DFT results

CoSi in P213, antisite disorder, long-range order parameter 0.90, where 1 is ordered and 0 random, begun with parallel moments | DFT-PBEsol | approximate percentage of the projected density of states at EF on Co atoms: 95 % | approximate percentage of the projected density of states at EF on Si atoms: 5 %
cubic ScAl3 in Pm-3m, Si randomly substituted for Al, 5.8 defects per 100 lattice sites, i.e. 8% of the Al sublattice | r²SCAN on PBEsol geometries | approximate percentage of the projected density of states at EF on Sc atoms: 66 % | approximate percentage of the projected density of states at EF on Al atoms: 30 % | approximate percentage of the projected density of states at EF on Si atoms: 5 %
Ru in P63/mmc, randomly placed Mg atoms on Ru sites, 6.2 per 100 lattice sites | r²SCAN on PBEsol geometries | approximate percentage of the projected density of states at EF on Ru atoms: 100 % | approximate percentage of the projected density of states at EF on Mg atoms: 0.0 %
tetragonal Al3Ru2 in I4/mmm, Cl randomly substituted for Al, 6.0 defects per 100 lattice sites, i.e. 10% of the Al sublattice | r²SCAN on PBEsol geometries | approximate percentage of the projected density of states at EF on Al atoms: 8 % | approximate percentage of the projected density of states at EF on Ru atoms: 87 % | approximate percentage of the projected density of states at EF on Cl atoms: 5 %
TiSi2 in Fddd, randomly placed Mg atoms on Ti sites, 2.9 per 100 lattice sites, or 9% of the Ti sites | r²SCAN on PBEsol geometries | approximate percentage of the projected density of states at EF on Ti atoms: 78 % | approximate percentage of the projected density of states at EF on Si atoms: 21 % | approximate percentage of the projected density of states at EF on Mg atoms: 0.0 %
tetragonal FeSi2 in P4/mmm, Si randomly substituted for Fe, starting from ferromagnetic order, with defects on 19% of iron positions, or 6.2 out of 100 sites in the crystal | DFT-PBEsol (remark: a cell changed shape, which a film might not allow) | approximate percentage of the projected density of states at EF on Fe atoms: 85 % | approximate percentage of the projected density of states at EF on Si atoms: 15 %
cubic AlIr in Pm-3m, Cl randomly substituted for Ir, 11.8 defects per 100 lattice sites, i.e. 24% of the Ir sublattice | r²SCAN on PBEsol geometries (remark: the lattice partly rebuilt itself on relaxing; a cell changed shape, which a film might not allow; not fully relaxed) | approximate percentage of the projected density of states at EF on Ir atoms: 86 % | approximate percentage of the projected density of states at EF on Al atoms: 9 % | approximate percentage of the projected density of states at EF on Cl atoms: 5 %
trigonal Al3Ni2 in P-3m1, N randomly substituted for Ni, 6.0 defects per 100 lattice sites, i.e. 15% of the Ni sublattice | r²SCAN on PBEsol geometries (remark: many defects may have changed form on relaxing) | approximate percentage of the projected density of states at EF on Al atoms: 18 % | approximate percentage of the projected density of states at EF on Ni atoms: 77 % | approximate percentage of the projected density of states at EF on N atoms: 4 %